Computed values

Formula, Space group, System, Method, Surface energy γ [J/m^2]
lautite (CuAsS), "Pnma, orthorhombic", "(0 1 0) facet, 7.5 Å film", GGA-PBEsol, 0.5